Task: estimate the r2SCAN meta-GGA result for monoclinic Be4 Hf1 N4 (P2/c, #13).
Answer: calculated electronic band gap 2.62 eV

Q: What does r2SCAN meta-GGA give for rhombohedral Mg3 O6 Te1 (R-3, #148)?
A: The calculated electronic band gap is 3.99 eV.

Q: What does r2SCAN+rVV10 give for tetragonal In1 La1 Na2 Pb4 (I4/mmm, #139)?
A: The E_f is -0.38 eV atom⁻¹.

Q: What does r2SCAN meta-GGA give for tetragonal Fe3 Ni5 Si1 (P4/mmm, #123)?
A: The magnetization M is 1.17 μB per atom.

Q: What does DD-r2SCANH with spin-orbit coupling give for orthorhombic Ac1 O4 Ta1 (Cmc21, #36)?
A: The difference between the lowest direct and fundamental band gaps (E_dir − Eg) in DD-r2SCANH is 0.09 eV.

Task: estimate the r2SCAN, with faces that a learned potential relaxed and DFT didn't result for tetragonal Li1 N3 Sr2 Ti1 (P4/nmm, #129).
Answer: nanoparticle formation energy ΔEf at a size of 5 nm, using slab models relaxed only with a machine-learned interatomic potential -0.993 eV atom⁻¹

Q: What does HSEsol give for orthorhombic Al1 F6 In3 (Immm, #71)?
A: The cell volume per atom is 17.6 Å³/atom.

Q: What does r2SCAN meta-GGA give for FeNiSb6 (Pn-3)?
A: The magnetization M is 0.00 μB per atom.

Q: What does r2SCAN meta-GGA give for Cs3GdSc2O6 (C2/m)?
A: The ρ is 6.01 g/cc, the energy above the lowest-energy combination of other phases is 92 meV/atom and the E_coh is 5.39 eV atom⁻¹.

Task: estimate the the study of doping limits (r2SCAN, against HSE06's band edges) result for orthorhombic BaZn2As2.
Answer: n-type doping limit below the CBM 0.00 eV and Fermi-level limit for hole doping, measured upward from the top of the valence band -0.90 eV

Q: What does HSE06 with spin-orbit coupling where it matters, averaged at 300 K, over all directions give for Ag2ZnBe3Al2Te8 (P1)?
A: The average effective mass of holes with the HSE06 hybrid functional is 0.50 mₑ.

Q: What does r2SCAN meta-GGA give for monoclinic Cr4 La11 N20 Th1 (C2, #5)?
A: The cell volume per atom is 14.8 Å³/atom.